First-principles data

tetragonal KNa$_{2}$RbS$_{2}$ (P4mm)
functional: MS0
mixing energy relative to KNaS and RbNaS in the P4/nmm structure: 4.838 meV atom⁻¹